Compound & Space group & Functional & Result \\
\hline
TiPd2Au & Pmmn & r²SCAN & worst-axis ρ0λ 23.5 ×10⁻¹⁶ Ω m² \\
PdPt2Zn4 & I4/mmm & r²SCAN & mean imaginary part of the interband dielectric function from 800 to 2500 nm 46 \\
BaHf4S8 & R-3m & r2SCAN+rVV10 & L* (CIELAB colour) 49; a* (CIELAB colour) 2; b* -21; metric chroma C*ab 21 \\
ordered K1.5Na0.5HfS3 & C2/m & r²SCAN & hole effective mass along a 0.67 m_0; hole effective mass along the b axis 0.93 m_0; effective mass of holes along c* 7.0 m_0 \\
SrDy2O4 & Pnma & r2SCAN shifted to the HSE06 gap & static index of refraction (electronic only) 1.92; high-frequency dielectric constant 3.68; n at 589 nm 1.95; long-wavelength birefringence 0.036; refractive-index anisotropy at 589 nm 0.039; Abbe value 45 \\
Sc3PdGa3 & C2/m & r²SCAN & L* (CIELAB colour) 76; a* (CIELAB colour) 0.00; b* 8; metric chroma C*ab 8 \\
LuAl & Pbcm & r²SCAN & unscreened Drude plasma energy 2.61 eV; smallest eigenvalue of the unscreened plasma frequency tensor 2.15 eV; ħω of the lowest plasmon 14.65 eV; −Re(ε)/Im(ε) at a wavelength of 633 nm 0.22; percentage of solar radiation absorbed by an opaque slab 40 %; visible light transmittance of a 10 nm film 25 % \\
C2H8Cl3CuN & P-1 & r2SCAN+rVV10 & hole effective mass along a 6.9 m_0 \\
Ba2PtGaO6 & R-3m & r²SCAN & 4p orbital population per Ga atom (occupied states) 0.7; Ga 4p-band center vs. EF (occupied states) -4.42 eV; 2p orbital population per O atom (occupied states) 5.1; O 2p-band center vs. EF (occupied states) -2.65 eV \\
Ba2NiPdIn4 & Amm2 & r²SCAN & 5s orbital population per In atom (occupied states) 1.3; In 5s-band center vs. EF (occupied states) -5.50 eV; 5p orbital population per In atom (occupied states) 2.4; In 5p-band center vs. EF (occupied states) -2.43 eV \\
SrAgBiTe3 & P2_1/m & r2SCAN+rVV10 shifted to the HSE06 gap & calculated offset of the absorption onset above the band gap 0.52 eV; photon energy hν at the 10 per micron onset of direct absorption 2.16 eV; linear absorption coefficient (direct transitions, 589 nm) 6.8 per μm; theoretical maximum power conversion efficiency of a 0.5 μm thick solar cell from direct absorption 18.9 % \\
CaNiF5 & P2_1/c & r2SCAN+U shifted to the HSE06 gap & static index of refraction (electronic only) 1.56; high-frequency dielectric constant 2.44; n at 589 nm 1.59; long-wavelength birefringence 0.110; refractive-index anisotropy at 589 nm 0.124; Abbe value 29 \\
K3MoO(SH)S3 & Pmn2_1 & r2SCAN+rVV10 & hole effective mass along a 3.6 m_0; c-axis hole effective mass 5.8 m_0; hole effective mass along the b axis 15 m_0 \\
BaAu4 & I4/mmm & r²SCAN & E_f -0.5 eV atom⁻¹ \\
CsNiO2 & C2/m & r2SCAN+U & 5p orbital population per Cs atom (occupied states) 5.9; mean energy of the filled cesium 5p states measured from the valence band edge -7.23 eV; 3d orbital population per Ni atom (occupied states) 8.1; mean energy of the filled nickel 3d states measured from the valence band edge -2.96 eV; 2p orbital population per O atom (occupied states) 5.0; mean energy of the filled oxygen 2p states measured from the valence band edge -2.15 eV \\
BaSr2Ga2Ge2 & Immm & r²SCAN & elastic stiffness constant C11 103 GPa; elastic stiffness constant C12 16.6 GPa; elastic stiffness constant C13 18.6 GPa; elastic stiffness constant C22 83.4 GPa; elastic stiffness constant C23 25.2 GPa; elastic stiffness constant C33 88.8 GPa \\